First-principles data

At the TASK on r²SCAN geometries level, SiGe (F-43m) with Mg replacing 3.12% of the Ge atoms (7.3×10²⁰ cm⁻³) (ordered alloy, neutral dopants in a periodic supercell, undoped r2SCAN lattice parameters, without SOC) (remark: not checked against measurements; its carriers are neither clearly free nor bound) shows a CBM energy of the doped crystal relative to the pristine CBM, after alignment at the host cores of 0.074 eV, a Bloch spectral weight of the CB edge of 96 %, a percentage contribution of magnesium to the conduction band minimum (CBM) of 0.3 % and a CB edge exchange splitting (minority spin minus majority spin) of 0.018 eV.
At the HSE06 on r²SCAN geometries level, diamond:Al (Fd-3m host, 0.781% Al occupancy of the C sites, 1.4×10²¹ dopants per cm³) (periodic charge-neutral doping, pristine r2SCAN lattice constants, SOC not included) (remark: not checked against measurements; its carriers are neither clearly free nor bound) shows a CBM energy of the doped crystal relative to the pristine CBM, after alignment at the host cores of 0.035 eV, a Bloch spectral weight of the CB edge of 97 % and a percentage contribution of aluminum to the conduction band minimum (CBM) of 1.4 %.
At the TASK on r²SCAN geometries level, Mn-doped Ge (Fd-3m, 6.8×10²⁰ cm⁻³, 1.56 at.% substitutional Mn) (periodic dopants in charge state q = 0, undoped lattice parameters from r2SCAN, w/o SOC, CB edge taken as E_c(L)) (remark: not checked against measurements; its carriers are neither clearly free nor bound) shows a CBM energy of the doped crystal relative to the pristine CBM, after alignment at the host cores of 0.094 eV, a Bloch spectral weight of the CB edge of 90 %, a percentage contribution of manganese to the conduction band minimum (CBM) of 0.5 % and a CB edge exchange splitting (minority spin minus majority spin) of -0.018 eV.
According to r²SCAN, SiGe (F-43m) with 6.25% of the Si atoms replaced by Mn (1.5×10²¹ cm⁻³) (ordered alloy, neutral dopants in a periodic supercell, undoped r2SCAN lattice parameters, without SOC) (remark: not checked against measurements; its carriers are neither clearly free nor bound) has a CBM energy of the doped crystal relative to the pristine CBM, after alignment at the host cores of 0.109 eV, a Bloch spectral weight of the CB edge of 80 %, a percentage contribution of manganese to the conduction band minimum (CBM) of 14 % and a CB edge exchange splitting (minority spin minus majority spin) of -0.174 eV.
According to LAK on r²SCAN+rVV10 geometries, nitrogen-doped γ-InSe, R3m, with N substituting for 3.12% of the Se atoms (5.3×10²⁰ /cm³) (bulk layered crystal, ordered array of neutral dopants, site bonded to 3 In in the upper half of its layer (along z), undoped r2SCAN+rVV10 lattice, site symmetry 3m, no SOC) (remark: not checked against measurements; another form is close in energy, and other methods may prefer it; its carriers are neither clearly free nor bound) has a CBM energy of the doped crystal relative to the pristine CBM, after alignment at the host cores of -0.082 eV, a Bloch spectral weight of the CB edge of 96 %, a percentage contribution of nitrogen to the conduction band minimum (CBM) of 1.5 % and a CB edge exchange splitting (minority spin minus majority spin) of 0.027 eV.
According to LAK on r²SCAN geometries, InGaZnO4 (space group R3m) doped with 1.4×10²¹ cm⁻³ I on 2.78% of the O sites (Ga, Zn in separate layers, ordered array of neutral dopants, site adjacent to 1 Ga and 3 Zn atoms, undoped-host r2SCAN cell, SOC off) (remark: not checked against measurements) has a CBM energy of the doped crystal relative to the pristine CBM, after alignment at the host cores of 0.018 eV, a Bloch spectral weight of the CB edge of 94 % and a percentage contribution of iodine to the conduction band minimum (CBM) of 1.2 %.